Calculated properties

Formula & Space group & System & Theory & Remark & Net spin on all the Al atoms [electrons] & Net spin on all the Hf atoms [electrons] & Net spin on all the N atoms [electrons] \\
\hline
wurtzite AlN & P63mc & Hf on Al's site next to Hf on Al's site, charge 0, spin 1, about Cs symmetry & r2SCAN on HSE06 geometries & the ground state is unsure & 0.34 & 1.09 & 0.58 \\